At the ωB97M-V//ωB97X-D3(BJ) level, the gas-phase dissociation i-C3F7OCH3⁻ (in loosely held pieces) → CF3CF(O)CF3 + CH3⁻ (parent molecule: heptafluoroisopropyl methyl ether) (remark: not checked against measurements) shows a dissociation energy at 0 K of 4.32 eV.
At the ωB97M-V/C-PCM//B3LYP-D4 level, the aqueous cleavage of the Al-O bond of Al(OH)2(H2O)-OSi(OH)3 (a cluster model of a silicate of Al) by oxalic acid (3 further explicit waters, etchant at 1 mol/L, a path on which the metal first binds the new group) (remark: this method missed its lab check; the change with temperature is unreliable; the metal has fewer neighbors than in many solids, so may react far more easily than its film; the metal may hold too few waters; ωB97M-V's barriers on metals are below measured ones; forms with a further bridge, which can be much lower, were left out) shows a log10 k (Eyring, per bond, k in s⁻¹, 80 °C, 1 M etchant) of 3.1.
According to HSE06 on r2SCAN geometries, an O atom (bonded to 3 In and 1 Ga; 3.81 Å from the defect) at an O vacancy (charge +2; the missing O was bonded to 4 In; nearest metals In at 2.0 Å, In at 2.2 Å, In at 2.3 Å, In at 3.0 Å and Ga at 3.2 Å) in amorphous In-Ga oxide (In:Ga = 3:1) (remark: such values missed their lab check; a learned potential made the glass) has a ¹⁷O NMR quadrupolar coupling parameter C_Q of 1.70 MHz.
At the RPBE//rev-vdW-DF2 level, the reaction Si2H6* + Br* → SiH3SiH2* + HBr* on Si-terminated ZrSi2(021) (axes c < a < b) (remark: a pose with a barely broken bond is lower; probably too high; only an estimate, as no saddle converged) shows a reaction barrier referenced to the separately adsorbed reactants of 0.76 eV.
At the HSE06 on r2SCAN geometries level, an O atom (bonded to 3 In and 1 Ga at 2.04 to 2.22 Å) in amorphous phase of In-Ga-Zn-O with 1:2:1 cation stoichiometry (quenched, defect-free, sample ID 4) (remark: such values missed their lab check; a learned potential made the glass) shows a ¹⁷O NMR quadrupolar coupling parameter C_Q of 1.44 MHz.
At the ωB97M-V/SMD//B3LYP-D4 with 12 explicit outer waters level, aqueous [VO2(C2H3O2)(OH)]⁻ (tetrahedral, singlet, ligand bound by 1 carboxyl O; ligand, in any protonation state: acetate) shows a summed IAO partial charge of the outer waters of -0.21 e.
According to rev-vdW-DF2, Rh(C₂H₅)(PF₃)₂ adsorbed on the Al/Rh-terminated RhAl(110) surface has a net QTAIM charge on the adsorbate of -0.74 e, a ΔΦ (after minus before adsorption) at one adsorbate per 1.77 nm² of 0.07 eV and a highest harmonic vibrational frequency of the adsorbate of 3023 cm^-1.
At the RPBE//r2SCAN+rVV10 level, the etch step (*Si)Si(OH)3 + H2O(g) + NH3(g) → *SiH + NH3(g) + Si(OH)4(g) (H2O breaking the last Si-Si back bond, with NH3 as the proton's relay; once the site has reacted with 2 H2O) on dimer-reconstructed Si(100)-(2×1) surface with each dimer atom capped by one H (A = 1.18 nm² per surface cell) (remark: r2SCAN+rVV10 missed its lab check on barriers) shows a reaction barrier with respect to the adsorbed reactant of 0.92 eV, a saddle-point energy relative to the separated reactants of 0.47 eV, a reverse reaction barrier with the products still adsorbed of 1.80 eV and an overall barrier height with desorption, max(Ej − Ei) for state j after state i of 0.92 eV.